Crystal	Symmetry	Case	Method	Remark	Result
HfIrSi	Pnma	-	PBE	-	density ρ 13.85 g/cm^3; signed distance to the hull of all other phases (positive above) -153 meV/atom; cohesive energy 7.18 eV per atom; density of states at the Fermi energy 0.63 per eV per atom
Li3BrCl2	P-3m1	-	HSE06	-	calculated min. direct gap 6.38 eV; density ρ 2.64 g/cm^3; signed distance to the hull of all other phases (positive above) 33 meV/atom
Mo3O6V	R-3	-	r2SCAN+U	-	calculated min. direct gap 1.32 eV
CaF6Ti	R-3	-	r²SCAN	-	formation energy per atom -3.91 eV per atom
FeO6Sr2Ta	I4/m	species: O2	r2SCAN+U	-	energy cost of O2 loss 6.65 eV per molecule; first-step weight loss due to O2 release 4.7 %
LiOH·2H2O	Cm	-	r2SCAN+rVV10	-	volume 7.1 Å³ per atom
Br2HgLi2S	Cmc2_1	-	HSE06	-	calculated E_gap 4.54 eV
B6Mg2Yb	P6/mmm	-	r²SCAN	-	density ρ 5.19 g/cm^3; signed distance to the hull of all other phases (positive above) 115 meV/atom; cohesive energy 5.00 eV per atom; density of states at the Fermi energy 0.55 per eV per atom
Pr3Au3Bi4	I-43d	-	PBE	4f levels left out	calculated min. direct gap 0.37 eV
ReIr3	R-3	-	r²SCAN	-	G-modulus 228 GPa; modulus of elasticity in tension 573 GPa
AuK2RbSi4	Pmmn	-	r2SCAN+rVV10	without LO-TO splitting	ω_max(Γ) 470 1/cm
LiMn5O8	C2/m	-	r2SCAN+U	the magnetic order is undecided	largest atomic magnetic moment 3.96 μ_B; saturation magnetic polarisation Js 0.79 T; energy of the lowest non-ferromagnetic order relative to the ferromagnetic state -4.1 meV per magnetic atom